Compound  Case  Method  Remark  E_seg (vs. film center, negative = favorable) [eV per Y]
substrate-free ZrO2 film 6 cation layers thick, cut parallel to the (101) plane of the tetragonal P42/nmc crystal  orientation indexed to a 3.6 × 3.6 × 5.2 Å cell, clean slab, 1 substitutional Y at Zr sites with 1 interstitial H in each 45 Å² lateral cell, dopants in cation layer 1 from the surface  LDA on r²SCAN+rVV10 geometries  the same calculation in r2SCAN+rVV10 missed its lab check; the doped film is only metastable with the dopants in the middle  -2.015